DFT results

Q: What does HSE03 give for neutral antisite Al on the Zn sublattice (site 1 of 3) in intermetallic Sr2Zn4InAl3 (P-4m2) (supercell size: 30 atoms)?
A: The density of electronic states g(E) within roughly 0.4 eV on either side of the Fermi level is 0.317 states/eV per atom.

Task: estimate the HSE06 result for Zr5TaAsN5 (P1) (far pair).
Answer: density of electronic states g(E) within roughly 0.4 eV on either side of the Fermi level 0.281 states/eV per atom

Q: What does r2SCAN give for Mn-site Bi in MnO (manganese oxide) (R-3m) (biaxial ε∥ = -3.6% on (0001), doping level 1/14) (remark: doubtful: the moment doesn't fit the electron count, so bands are partly filled on this k-mesh)?
A: The total spin magnetic moment of the cell is 5.435 μB and the max. atomic spin moment ms is 4.393 μB.

Q: What does WC give for Ge-site Sb (next to 3 Ge and 1 Si) in GeSi3 (Pm) (substituted fraction x = 1/8) (remark: doubtful: it includes the strain energy of another functional's geometry)?
A: The energy of substitution is 0.80 eV.

Task: estimate the PET-MAD-S 1.6 (machine-learned potential) result for the (100) face of Fr2RbNbTe4 (francium rubidium niobium telluride) (I-42m) (9.2 Å thick) (remark: doubtful: the cells may differ in a second way, such as a distortion that only some of them made, so their differences needn't come from the stated change).
Answer: surface formation energy 0.14 J/m^2

Q: What does HSE06 give for O-site F in Y2Sc6O (yttrium scandium oxide) (Fm-3m) (substituted fraction x = 1/4) (remark: doubtful: it includes the strain energy of another functional's geometry)?
A: The energy of substitution is 1.04 eV.

Task: estimate the optB88-vdW result for Cl substituting for S in 2H-NbS2 (P63/mmc) (1 in 16) (remark: doubtful: it includes the strain energy of another functional's geometry).
Answer: energy of substitution -0.78 eV

Task: estimate the MACE-MPA-0 (machine-learned potential) result for Sc3InGa4O12 (C2/m).
Answer: Hill shear modulus 76.31 GPa, Young's modulus (Voigt–Reuss–Hill average) 198.7 GPa, Γ-point frequency of the computational cell's topmost phonon branch 637.8 1/cm, mixing enthalpy with respect to P63/mmc InGaO3 and P63/mmc ScGaO3 7.236 meV per atom, Poisson's ratio νH in the Hill approximation 0.302 and vL (polycrystal) 7.195 km s⁻¹